Computed values

NbS₂, nanosheet
functional: GFN1-xTB (tight binding)
remark: without LO-TO splitting
highest optical phonon frequency at Γ: 348 cm⁻¹

ZrW3C4 in R-3m
functional: SevenNet-l3i5 (machine-learned potential)
remark: without LO-TO splitting
highest optical phonon frequency at Γ: 597 cm⁻¹

FeCoN₂ in P-4m2, No. 115, under biaxial strain of +0.8% in the (001) plane
functional: PET-OMat-S (machine-learned potential)
remark: without LO-TO splitting
highest optical phonon frequency at Γ: 607 cm⁻¹

Cu₂CsBr₃ in Cmcm, No. 63
functional: DFT-PBEsol
remark: without LO-TO splitting
highest optical phonon frequency at Γ: 189 cm⁻¹

α-Co, under biaxial strain of +0.8% in the (0001) plane
functional: DFT-r2SCAN
remark: without LO-TO splitting
highest optical phonon frequency at Γ: 116 cm⁻¹

Mg₄S₂SeTe in P3m1, No. 156, under biaxial strain of -3% in the (0001) plane
functional: DFT-PBE
remark: without LO-TO splitting
highest optical phonon frequency at Γ: 389 cm⁻¹

Ag3In4 in I4/mmm
functional: MACE-MPA-0 (machine-learned potential)
remark: without LO-TO splitting
highest optical phonon frequency at Γ: 129 cm⁻¹

MoN in P6₃/mmc, No. 194, under biaxial strain of -2.4% in the (0001) plane
functional: DFT-PBEsol
remark: without LO-TO splitting
highest optical phonon frequency at Γ: 650 cm⁻¹